DFT results

crystal  system  method  remark  calculated energy band gap (counting any defect levels) [eV]
Yb-doped monoclinic ZrO2 (P21/c) with Yb on 12.5% of cation sites and charge-compensating vacancies on 3.12% of O sites  unstressed, disorder represented by a single Zr28Yb4O62 quasirandom cell  r2SCAN+rVV10  not checked against measurements; 4f levels left out  3.84